Simulation summary

| formula | case | theory | remark | ²⁷Al isotropic hyperfine coupling constant [MHz] | axial hyperfine coupling constant b of ²⁷Al with A∥ = a + 2b [MHz] |
|---|---|---|---|---|---|
| wurtzite aluminium nitride | v_Al-v_N associate, charge +3, spin 3/2, about Cs symmetry, nucleus: Al with 4 N at 1.89 to 1.90 Å, 2.84 Å from the atom with the most spin | HSE06 | a state with opposed spins is lower; the ground state is unsure; the isotropic part lacks core polarization | 2.43 | 0.19 |
| alpha-aluminum(III) oxide | point defect Mg_Al, charge +1, spin 1, about C1 symmetry, nucleus: Al with 6 O at 1.82 to 1.98 Å, 1.87 Å from the atom with the most spin | PBEsol on HSE06 geometries | the isotropic part lacks core polarization | -8.10 | 0.23 |